Computed values

Crystal & Case & Functional & Remark & Result \\
\hline
self-trapped holes (a peroxide at charge +2) in amorphous In-Zn oxide (In:Zn = 2:1) & on atoms within a few Å of an O site at the top of the valence band, originally bonded to Zn at 1.91 Å, Zn at 2.13 Å, In at 2.14 Å, In at 2.18 Å & HSE06 (relaxed in HSE06) & a learned potential made the glass; not checked against measurements, and a related check on crystals missed; one site in one model & (1+/0) charge transition level below the CBM 1.57 eV; (1+/0) charge transition level above the VBM 0.40 eV \\
reactant complex (RC) for the ligand-exchange reaction CuCl + SiH$_{2}$I$_{2}$ → CuI + SiH$_{2}$ClI in the gas phase & singlet & PBE0-D3(BJ)//ωB97X-D3(BJ) & not checked against measurements & H$_{rel}$ (298 K, separated reactants as zero) -106.3 kJ/mol \\
1L MoSSe (Se-Mo-S, Se side down) on 1L WSe$_{2}$ in the AbA CbC configuration & sites lettered from the bottom, anions in capitals, strained to a common lattice & rev-vdW-DF2 & not checked against measurements & valence band edge referenced to the upper vacuum level -6.044 eV; CBM energy referenced to the top-surface vacuum level -4.759 eV \\
a free-standing (001) film of 6 cation layers cut from polar orthorhombic (Pca21) Hf0.5Zr0.5O2 & polar axis c, Hf and Zr in alternate planes, with 2 HCl taken up on each face per 26 Å² cell, faces named by its polarization as cut & r²SCAN+rVV10 & not checked against measurements; the film left that phase as it relaxed, and what it became depends on the search; sensitive to the arrangement of H; the k-mesh can miss a band edge & ionisation energy of the positively polarised face 8.00 eV; E$_{vac}$ − E$_{VBM}$ at the negative polar surface 8.01 eV; χ (P⁺ surface) 4.08 eV; E$_{vac}$ − E$_{CBM}$ at the negative polar face 4.08 eV; calculated electronic band gap (counting any surface states) 3.9 eV \\